According to binary-encounter-Bethe (BEB) theory on G0W0 levels//ωB97X-D3(BJ), gaseous Cu(acac)(NMe3) (name: (acetylacetonato)(trimethylamine)copper) (remark: not checked against measurements) has a peak total electron-impact ionization cross section of 32.5 Å² and an electron energy at the peak of the ionization cross section of 83 eV.
At the transition-state theory on r2SCAN+rVV10 level, the reaction N-H* + AlMe3 → N-AlMe2* + CH4 (first ligand exchange) on aminated monoclinic HfO2(001), with 3.8 bridging NH2 and 3.8 bridging OH per nm² (calculated in a cell of 1.06 square nanometers) (remark: this method missed its lab check on barriers) shows a log10 of the rate of crossing the barrier in s⁻¹ (from the gas at 1 Torr, per free site, 400 °C) of 4.1, a log10 of the rate constant of crossing the barrier in s⁻¹ (from the adsorbed state, 100 °C) of 0.0, a log10 of the rate constant of crossing the barrier in s⁻¹ (from the adsorbed state, 200 °C) of 2.7, a log10 of the rate constant of crossing the barrier in s⁻¹ (from the adsorbed state, 300 °C) of 4.5 and a log10 of the rate constant of crossing the barrier in s⁻¹ (from the adsorbed state, 400 °C) of 5.8.
According to r2SCAN + T-matrix, an As_Al center in wurtzite AlN (P63mc) (neutral charge state) (remark: not checked against measurements) has a lowest resonant phonon-scattering frequency (sharp or broad, from the scattering phase shifts) of 3.6 THz.
At the ωB97M-V with measured sublimation enthalpies and rev-vdW-DF2's formation energy of the solid level, the reaction TiCl4(g) + 2 Si3H8(g) → TiSi2(s) + 2 SiCl2(g) + 4 H2(g) + 2 SiH4(g), per TiCl4 consumed (remark: this method missed its lab check) shows a reaction enthalpy at 298 K of 0.74 eV.
According to r2SCAN meta-GGA, a Zn atom (bonded to 4 O; to 5 O without the defect; 2.44 Å from the defect) at an O vacancy (charge 0; the missing O was bonded to 1 Ga and 3 Zn; nearest metals Ga at 1.6 Å, Zn at 1.7 Å, Zn at 1.9 Å, Zn at 2.4 Å and Zn at 3.4 Å) in amorphous In-Ga-Zn oxide (In:Ga:Zn = 2:1:3) (remark: such values missed their lab check; a learned potential made the glass) has a quadrupole coupling C_Q of ⁶⁷Zn of -19.2 MHz and a field-gradient asymmetry η of 0.73.
At the DD-r2SCAN level, S on O's site next to Zr on Si's site in α-quartz SiO2 (P3221) (net spin 1 μB at charge +3 and 0 μB at charge +2, in a metastable form at charge +3) (remark: it has rearranged away from the named sites; an unsure charge correction; such values missed their lab check) shows a relaxation energy (charge +3, from the geometry of charge +2) of 1.25 eV, a Huang Rhys factor (charge +3, from the geometry of charge +2) of 32, an effective phonon energy (charge +3, along the +3/+2 configuration coordinate) of 31 meV, a relaxation energy (charge +2, from the geometry of charge +3) of 1.43 eV, a Huang Rhys factor (charge +2, from the geometry of charge +3) of 35 and an effective phonon energy (charge +2, along the +3/+2 configuration coordinate) of 33 meV.
At the r2SCAN+rVV10 level, the reaction AsH2C(CH3)3(g) → AsHC(CH3)3* + H* (dissociative adsorption; AsHC(CH3)3 goes to the In atom and H to the P atom) at two top atoms that face each other across a trough (bare In and bare P) on bare InP (110) surface (calculated in a cell of 1.47 square nanometers) shows a zero-point correction to the activation barrier (from the adsorbed state) of -0.10 eV, a zero-point correction to the transition-state energy (relative to the separated reactants) of -0.09 eV, a zero-point correction to the adsorption energy before reaction of 0.01 eV and a zero-point correction to the reaction energy (from the separated reactants to the product) of 0.00 eV.
At the r2SCAN + T-matrix and Boltzmann transport level, a Fe_Sn center in rutile SnO2 (P42/mnm) (charge state -1, 5 unpaired electrons, free-carrier scattering neglected, defect concentration 1 × 10²⁰ cm⁻³, directionally averaged) (remark: this method missed its lab check on dopants that give free carriers; leaves out scattering by the defect's spin or reorientation) shows a lattice thermal conductivity at 300 K (with only the defect's mass change) of 42.7 W/(m K).
According to harmonic transition-state theory on r2SCAN+rVV10//rev-vdW-DF2, the reaction HfCpCl* → HfCl* + (Cp)* on Hf/N-terminated HfN(100) (remark: the same calculation in rev-vdW-DF2 missed its lab check on barriers; only an estimate, as no saddle converged) has a log10 of the forward rate constant in s⁻¹ (200 °C) of -6.2, a log10 of the forward rate constant in s⁻¹ (300 °C) of -2.7, a log10 of the forward rate constant in s⁻¹ (400 °C) of -0.2 and a log10 of the backward rate constant in s⁻¹ (300 °C, per site at unit coverages) of 6.6.
According to LAK + Landauer transport, interstitial O at the asymmetric 52.2° grain boundary (3 -4 0)/(2 -11 10) (Σ75) in fcc Ir (site ranked 94 of 132 from the most stable by a learned potential, 0.9 solute atoms per nm²) (remark: the same calculation in r2SCAN missed its lab check on pure metals' clean boundaries; the solute changed the boundary's structure) has a specific resistance added to the clean boundary's of 0.063 fΩ m², a specific resistance of 0.679 fΩ m², a mean electron reflection probability (incident from the (3 -4 0) grain) of 57.8 %, a mean electron reflection probability (incident from the (2 -11 10) grain) of 57.1 % and a Landauer conductance per area of 0.8462 ×10¹⁵ S/m².
At the r2SCAN meta-GGA level, N_O-V_Sc in cubic Sc2O3 (Ia-3) (charge +1, C1 symmetry, atom: the defect's N, with 2 O and 2 Sc as neighbours) shows an on-site force constant (stiffest axis, with all other atoms held) of 35.3 eV/Å², an on-site force constant (middle axis, with all other atoms held) of 23.9 eV/Å² and an on-site force constant (softest axis, with all other atoms held) of 2.31 eV/Å².
According to r2SCAN with semicore states, an O atom (bonded to 4 In at 2.13 to 2.39 Å) in amorphous In-Ga-Zn oxide (In:Ga:Zn = 10:1:1) (defect-free, quenched sample 6) (remark: such values missed their lab check; a learned potential made the glass) has a quadrupole coupling C_Q of ¹⁷O of 2.02 MHz.
According to r2SCAN on HSE06 geometries, La_Zr-N_O in monoclinic ZrO2 (charge +3, spin 1/2, on the O site with 3 Zr at a mean 2.09 Å, about C1 symmetry, nucleus: O with 4 Zr at 2.11 to 2.29 Å, 2.56 Å from the atom with the most spin) (remark: in a test radical the isotropic part was over 25% off the all-electron value) has an isotropic ¹⁷O hyperfine coupling a of -10.3 MHz and an axial ¹⁷O hyperfine coupling b (A∥ = a + 2b) of -3.24 MHz.
At the HSE06 hybrid DFT level, Cl_O-Y_Al in α-Al2O3 (charge 0, spin 1/2, about C1 symmetry, nucleus: O with 3 Al at 1.79 to 1.90 Å and 1 Y at 2.09 Å, 2.09 Å from the atom with the most spin) (remark: this charge is never the stable one) shows a principal ¹⁷O hyperfine value (smallest in size) of 4.30 MHz, a principal ¹⁷O hyperfine value (middle in size) of 4.76 MHz, a principal ¹⁷O hyperfine value (largest in size) of -8.28 MHz and a core-polarization part of the isotropic ¹⁷O hyperfine coupling of 2.24 MHz.
At the DFT (PBEsol) level, a rutile cell of 16 TiO2 formula units in which 3 V and 1 Li occupy Ti sites (lowest in energy of the arrangements tried, relaxed to σ_ij = 0, P1 space group, indexed on the ideal rutile cell with a ≤ b) (remark: the same calculation in PBEsol on the r2SCAN+rVV10 structure missed its lab check) shows an optical permittivity along a of 7.07, an optical permittivity along b of 7.08 and an optical permittivity along c of 8.17.
At the RPBE//rev-vdW-DF2 level, SiFI3(a) → SiI3(a) + F(a) on CoSi2(110)-Co/Si (remark: the path may rise further; only an estimate, as no saddle converged; further bonds break past the saddle; the top lies below the separated reactants or products) shows an energy of the transition state relative to the gas-phase reactant of 0.19 eV.
At the ωB97M-V with measured sublimation enthalpies level, the reaction Cu(hfac)2(g) + 2 Zn(C2H5)2(g) → Cu(s) + 2 Zn(C2H5)(hfac)(g) + C2H4(g) + C2H6(g) (hfac: hexafluoroacetylacetonate) (remark: this method missed its lab check) shows a reaction enthalpy at 298 K of -2.47 eV.
According to DD-r2SCAN, an O_i center in diamond-cubic Ge (at the global minimum of its migration energy profile) (remark: the same calculation in r2SCAN missed its lab check) has a lowest principal value of the elastic dipole (positive if it expands the crystal) (charge 0) of 2.5 eV, a middle principal value of the elastic dipole (positive if it expands the crystal) (charge 0) of 2.6 eV and a highest principal value of the elastic dipole (positive if it expands the crystal) (charge 0) of 13.8 eV.
According to optB88-vdW//rev-vdW-DF2, the reaction AlCpI* → Al(Cp)* + I* on Al-terminated NiAl(100) (remark: the same calculation in rev-vdW-DF2 missed its lab check; an adsorbate's ring lies on the surface, and has nearly left its metal) has an activation barrier from the adsorbed reactant of 0.17 eV.
At the PBEsol on r2SCAN geometries level, vacancy-mediated Sb diffusion in ZrC (Fm-3m) (replacing carbon, with a carbon-site vacancy as its partner) (remark: not checked against measurements) shows a solute-vacancy binding energy (positive if they attract) of 0.22 eV.
At the HSE06 ΔSCF on r2SCAN+rVV10 geometries level, a C atom (bonded to 3 H and N; C-N 1.48 Å; one of 4 alike) of intact adsorbed ZrCp(NMe2)3 on bare β-Si3N4 (0001) surface (adsorbed at a surface density of 0.67 × 10¹⁴ per cm²) (remark: not checked against measurements; the surface is metastable, as it has a lower form; partly dissociated, with a bond stretched by over 18%) shows a core-level C 1s binding-energy shift (relative to C bonded to 3 H and N in gaseous ZrCp(NMe2)3) of -0.11 eV.
According to HSE06 on r2SCAN geometries, an O atom (bonded to 2 Ga and 2 Zn; to 2 Ga and 1 Zn without the defect; 3.85 Å from the defect) at an O vacancy with one H 2.3 Å away (charge -1; as H on metal; the missing O was bonded to 2 Ga and 1 Zn; the metals nearest to the vacant site are Ga at 1.6 Å, Ga at 1.8 Å, Zn at 2.5 Å, Zn at 2.9 Å and Zn at 3.3 Å) in amorphous Ga-Zn mixed oxide with a molar Ga-to-Zn ratio of 1:5 (remark: such values missed their lab check; a learned potential made the glass; metals trap two of the electrons, and in HSE06 such forms are almost never as stable as charge +1; the sign means little, as η is near 1) has a quadrupole coupling C_Q of ¹⁷O of -4.75 MHz.
At the ωB97X-D3(BJ) level, the NbF5 + HBr → NbBrF4 + HF protolysis transition state in the gas phase (singlet PES) shows a H-F distance (forming bond) of 1.23 Å and a H-F Mayer bond order (forming bond) of 0.35.
At the DD-r2SCAN level, La_Zr-Ta_Hf in ZrHfO4 (Pc) (atomically ordered alloy, global-minimum geometry for each charge state q) (remark: not checked against measurements) shows a relaxation volume (charge 0) of 10.1 Å³, a slope of the formation energy with tensile biaxial strain in the (001) plane (charge 0) of -199 meV/% and a slope of the formation energy with tensile strain under uniaxial stress along [100] (charge 0) of -57 meV/%.
At the optB88-vdW on rev-vdW-DF2 geometries level, an ordered monolayer of the carboxylic acid C9H18O2 (R-COOH → RCOO* + ½ H2, R = octyl) on clean ZrN(100) surface (1-molecule cell, 3.18 molecules/nm²) (remark: this kind of calculation missed its lab check; such changes were mostly too negative; noisy by about 0.05 eV) shows a change in work function on coating of 0.13 eV.
According to LC-ωPBE, a Si₂Ge≡Si• defect at the SiO2/Si0.5Ge0.5(001) interface, Si0.5Ge0.5 pseudomorphic to Si (0.8 Å into the Si0.5Ge0.5 from interface 2, total charge 0, reaction: Si• + HF → Si-F + H) (remark: one path at one site in one model; the bonds that change differ from those named; not checked against measurements) has a reaction energy from separated reactants to separated products of 0.26 eV.
According to harmonic transition-state theory on r2SCAN+rVV10//rev-vdW-DF2, the reaction Al(hfac)Cl* → Al(hfac)* + Cl* on Al/Cu-terminated η2-CuAl(001) (axes b < c < a) (hfac: hexafluoroacetylacetonate) (remark: the same calculation in rev-vdW-DF2 missed its lab check on barriers) has a log10 of the forward rate constant in s⁻¹ (200 °C) of 3.1, a log10 of the forward rate constant in s⁻¹ (300 °C) of 4.7, a log10 of the forward rate constant in s⁻¹ (400 °C) of 5.9 and a log10 of the backward rate constant in s⁻¹ (300 °C, per site at unit coverages) of 10.4.
At the PBEsol (partly with r2SCAN force constants) + T-matrix and Boltzmann transport level, Mn on Ga's site in beta-Ga2O3 (C2/m) (octahedral Ga site, charge +1, 3 unpaired electrons, no free-carrier scattering, 1e20 defects/cm³) (remark: the same calculation in r2SCAN missed its lab check on dopants that give free carriers; the defect's scattering is probably a little low; leaves out scattering by the defect's spin or reorientation; the longest shear waves are probably too slow) shows a mean phonon-defect scattering rate (1 THz) of 0.085 ns⁻¹.
According to LAK on r2SCAN geometries, an O atom (neighbours Zn at 1.85 Å (which has 3 O), Ga at 1.85 Å (4 O), Zn at 2.00 Å (4 O), Zn at 2.40 Å (4 O); 3.93 Å from the defect) at an O vacancy (charge +2; the missing O was bonded to 1 In and 3 Zn; nearest metals Zn at 2.2 Å, In at 2.3 Å, Zn at 2.3 Å, Zn at 2.9 Å and Zn at 3.7 Å) in amorphous In-Ga-Zn oxide (In:Ga:Zn = 5:1:6) (remark: such values missed their lab check; a learned potential made the glass; includes a lasting rearrangement of the glass) has a quadrupole coupling C_Q of ¹⁷O of -3.11 MHz and a field-gradient asymmetry η of 0.45.
According to r2SCAN+rVV10, a free-standing fluorite (Fm-3m) CeO2(111) slab with 5 cation layers (after adsorption of 3 HCl per 51 Å² on each of the two surfaces) (remark: not checked against measurements) has a spacing between cation layers 1 and 2 (counted from the surface, mean of both faces) of 3.135 Å and a spacing between cation layers 2 and 3 (counted from the surface, mean of both faces) of 3.132 Å.
At the r2SCAN meta-GGA level, an In atom (bonded to 5 O; 3.82 Å from the defect) at an O vacancy holding two H (charge +2; as one H on metal and a hydroxyl; the missing O was bonded to 2 In and 2 Zn; nearest metals In at 1.9 Å, Zn at 2.1 Å, Zn at 2.2 Å, In at 2.6 Å and Zn at 3.7 Å) in amorphous In-Ga-Zn-O (In:Ga:Zn = 5:1:3) (remark: not checked against measurements; a learned potential made the glass; without the cell's charged background, about 0.2 eV higher per unit of positive charge; with the core hole its sign may differ) shows an initial-state In 1s binding-energy shift (relative to its element's mean in the defect-free film) of 0.07 eV and an initial-state In 1s binding-energy shift (relative to the same atom without the defect) of -0.01 eV.
According to DFT-LDA, NaCl-type BaO with 4 Ca substituted for Ba per 16 formula units (SG P1, 1 SQS cell, unstressed, pc axes a ≤ b ≤ c) (remark: the same calculation in PBEsol on the r2SCAN+rVV10 structure missed its lab check) has an optical permittivity along a of 4.33, an optical permittivity along b of 4.35 and an optical permittivity along c of 4.27.